Computed values

Formula	Symmetry	Theory	Result
Ti<sub>2</sub>NbSi<sub>2</sub>	P4/mbm	PBEsol	density of electronic states g(E) within roughly 0.4 eV on either side of the Fermi level 0.504 states/eV per atom
Ba<sub>4</sub>H<sub>4</sub>At<sub>3</sub>Br	I4mm	PBEsol	formation energy -1.3 eV per atom
Sn2PbSi	P-6m2	HSEsol	calculated band gap 0.0 eV
PtPd3	R-3m	EAM (force field)	lowest optical phonon frequency at Γ (imaginary shown as negative) 58.52 1/cm